Calculated properties

compound & symmetry & functional & result \\
\hline
RuNb & Pmma & DFT (r2SCAN) & plasma frequency 3.01 eV; rms Fermi velocity ⟨v_F²⟩^(1/2) 3.89 ×10⁵ m/s; ρλ 23.0 ×10⁻¹⁶ Ω m²; ω_p,min 1.96 eV; largest intraband plasma frequency 3.63 eV; best-axis ρλ 16.4 ×10⁻¹⁶ Ω m² \\
lithium triniobate (LiNb₃O₈) & P2₁/c & DFT (r2SCAN) & density of states effective mass for electrons 5.9 m_e; effective density of states in the conduction band at room temperature 3.6e+20 cm^-3; energy distance from the lowest conduction band to the next 0.00 eV; effective hole mass 4.9 m_e; hole DOS effective mass 5.6 m_e; VB effective density of states at room temperature 3.3e+20 cm^-3 \\
Ru₄ZrSc₅ & P4/mmm & DFT (r2SCAN) & unscreened free-carrier plasma energy ħω_p 4.94 eV; smallest principal Drude plasma energy ħω_p 3.49 eV; energy of the lowest plasmon mode 11.91 eV; solar absorptivity of the opaque material 42 %; visible transmittance T_vis at a film thickness of 10 nm 30 %; bandwidth of hyperbolic dispersion 0.00 eV \\
Mo₂WTa₂Ti₄ & P-1 & DFT (r2SCAN) & intensity reflection coefficient at 450 nm 50 %; intensity reflection coefficient at 550 nm 52 %; intensity reflection coefficient at 633 nm 59 %; intensity reflection coefficient at 650 nm 60 % \\